First-principles data

- Al5In3P4As2Sb2 (Cm): DFT (PBE) (remark: doubtful: it includes the strain energy of another functional's geometry) energy of mixing from In4P2AsSb and Al4P2AsSb in the Pm structure 13.86 meV/atom